Task: estimate the DD-PBE0 on HSE06 geometries result for substitutional Ir on the Ti site (IrTi) in rutile (titanium dioxide) (charge 0, spin 1/2, about C2h symmetry, nucleus: Ti with 6 O at 1.92 to 1.99 Å, 3.59 Å from the atom with the most spin, mean of 4 alike) (remark: not checked against measurements).
Answer: quadrupole coupling eQVzz/h of ⁴⁷Ti -17.4 MHz